First-principles data

| Compound | Space group | Theory | Remark | Heat of formation [eV/atom] |
|---|---|---|---|---|
| Mg3Ga | Pm-3m | HSE06 | doubtful: it includes the strain energy of another functional's geometry | -0.1 |
| Ba2GeAl | R3m, No. 160 | PBEsol | - | -0.4 |
| ReFePd | P3m1 | PET-OMat-S (machine-learned potential) | not the ground state | 0.1 |
| rubidium gold arsenide (Rb2AuAs) | Cmcm, No. 63 | PET-OMAD-S+D3(BJ) (machine-learned potential) | - | -0.5 |
| intermetallic NbW2Ir3 | P4/mmm, No. 123 | r2SCAN | - | -0.4 |
| intermetallic AuAg2In | I4/mmm, No. 139 | r2SCAN+D3(BJ)-ATM | - | -0.1 |
| LuHI | R-3m, No. 166 | BEEF-vdW | - | -1.0 |
| intermetallic Rh2CuGa | Fm-3m, No. 225 | HSE06 | doubtful: it includes the strain energy of another functional's geometry | -0.5 |
| CGe5 | P3m1, No. 156 | PET-OMat-S (machine-learned potential) | - | 0.4 |
| Mg2Zn5STe6 | R3m | PBEsol | - | -0.5 |
| Al3Ti3Si2C4 | P-3m1, No. 164 | r2SCAN+SOC | - | -0.4 |
| intermetallic Sc2AuGa3 | P3m1, No. 156 | vdW-DF2 | - | -0.5 |
| intermetallic WMoIrNi | Pmmm, No. 47 | r2SCAN+rVV10 | - | -0.1 |
| magnesium copper aluminum silicide (Mg3CuAl3Si2) | P-62m, No. 189 | PBEsol | - | -0.1 |
| ordered Mg0.25Hg0.75Te | R3m, No. 160 | MS-PBEl | doubtful: it includes the strain energy of another functional's geometry | -0.4 |
| lithium mercury iodide (Li2HgI4) | P-42m, No. 111 | r2SCAN | doubtful: it includes the strain energy of another functional's geometry | -1.1 |
| intermetallic ScV2Al4 | I4/mmm, No. 139 | MS2 | - | -0.4 |
| BSi2Sb | I-42d, No. 122 | PBEsol | - | 0.1 |
| yttrium aluminum silicide (YAlSi) | Cmcm, No. 63 | r2SCAN+D3(BJ) | - | -0.5 |
| niobium tin sulfide (Nb2SnS6) | P-3m1, No. 164 | LDA | doubtful: it includes the strain energy of another functional's geometry | -0.9 |
| intermetallic Ru2Pt | P-6m2, No. 187 | rSCAN | doubtful: it includes the strain energy of another functional's geometry | 0.1 |
| intermetallic HfIn5 | Cmmm, No. 65 | LAK | doubtful: it includes the strain energy of another functional's geometry | 0.1 |
| AlInBSb3 | Pmn21, No. 31 | r2SCAN | - | 0.1 |
| intermetallic LaCu | R-3m, No. 166 | PBEsol | - | -0.1 |